DFT results

rev-vdW-DF2 predicts that monoclinic ScB3N4 (Cm, No. 8) has a mean atomic volume of 9.0 Å³/atom.
SevenNet-l3i5 (machine-learned potential) gives cubic RbK2P (Fm-3m, No. 225) a mean atomic volume of 33.5 Å³/atom.
LDA predicts that monoclinic Nb3VAu2 (C2/m, No. 12) (remark: doubtful: it includes the strain energy of another functional's geometry) has a total energy with respect to the Amm2-ordered phase of 0.204 meV atom⁻¹.
rVV10 predicts that V4Nb2MoWTe16 (Amm2) has a computed band gap Eg of 0.00 eV.